Simulation summary

Crystal & Space group & System & Method & Remark & Surface energy γ [J m-2] \\
\hline
Au-Cu compound Au3Cu & I4/mmm, no. 139 & (100) face, slab thickness = 9.9 Å & HSE06 hybrid DFT & doubtful: it includes the strain energy of another functional's geometry & 1.0 \\
SrMgAl4 & P6/mmm & (10-10) surface, 8.0 Å film & HSE06 hybrid DFT & doubtful: it includes the strain energy of another functional's geometry & 1.0 \\
CuSn2As3 & Cc & (010) surface, 6.2 Å film & r2SCAN meta-GGA & - & 0.7 \\
lanthanum copper gold germanide (LaCuAuGe2) & I-4m2, no. 119 & (100) face, slab thickness = 10.7 Å & HSE06 hybrid DFT & doubtful: it includes the strain energy of another functional's geometry & 1.3 \\
Ti-Pt compound Ti2Pt3 & Cmcm, no. 63 & (010) face, slab thickness = 4.7 Å & HSE06 hybrid DFT & doubtful: it includes the strain energy of another functional's geometry & 1.7 \\
Pd5Se2 & C2/c & (001) surface, 8.2 Å film & r2SCAN meta-GGA & - & 0.9 \\
copper oxide (Cu2O) & Cmcm, no. 63 & (100) face, slab thickness = 11.0 Å & HSE06 hybrid DFT & - & 0.4 \\
Nb-W-Mo compound NbW4Mo & Amm2, no. 38 & (010) face, slab thickness = 6.3 Å & r2SCAN meta-GGA & doubtful: the cells may differ in a second way, such as a distortion that only some of them made, so their differences needn't come from the stated change & 3.9 \\
V-W-Cr compound V5W2Cr & I4/mmm, no. 139 & (100) face, slab thickness = 4.2 Å & r2SCAN meta-GGA & - & 3.0 \\
PbSn2Se2Te & P3m1, no. 156 & (11-20) face, slab thickness = 6.5 Å & HISS+SOC & doubtful: it includes the strain energy of another functional's geometry & 0.3 \\
magnesium lanthanum nickel arsenide (MgLaNi2As2) & P-3m1, no. 164 & (11-20) face, slab thickness = 8.2 Å & DFT-LDA & doubtful: it includes the strain energy of another functional's geometry & 1.2 \\
Ba2YS3 & P-3m1 & (10-10) surface, 14.4 Å film & HSE06 hybrid DFT & doubtful: it includes the strain energy of another functional's geometry & 0.7 \\
yttrium lutetium scandium oxide (Y2LuScO6) & P21/c, no. 14 & (010) face, slab thickness = 10.9 Å & HSE06 hybrid DFT & - & 1.4 \\
calcium hafnium oxide (Ca2HfO4) & Pbam, no. 55 & (100) face, slab thickness = 11.4 Å & r2SCAN+SOC & - & 1.6 \\
Ca-Au-In compound CaAuIn & Pnma, no. 62 & (100) face, slab thickness = 14.6 Å & DFT-LDA & doubtful: it includes the strain energy of another functional's geometry & 1.0 \\
CuClI & P-1, no. 2 & (100) face, slab thickness = 12.1 Å & r2SCAN meta-GGA & - & 0.3 \\